Calculated properties

harmonic transition-state theory on r2SCAN+rVV10//rev-vdW-DF2 predicts that Si3H8(ads) → SiH3SiH2SiH2(ads) + H(ads) over O-precovered (12.3 per nm²) Ru/Si-terminated RuSi(110) of the CsCl type (in-plane cell area 0.97 nm²) (remark: the same calculation in rev-vdW-DF2 missed its lab check on clean surfaces' barriers; the layer has a lower arrangement that the search missed; the surface itself rearranges; counts from the reactant's rearranged layer; the search may have missed a lower arrangement of the layer; may include a further rebuilding of the surface; any barrier to entering the layer is left out) has a log10 of the reaction probability per collision from the gas (300 °C, if the layer doesn't block it) of -6.2.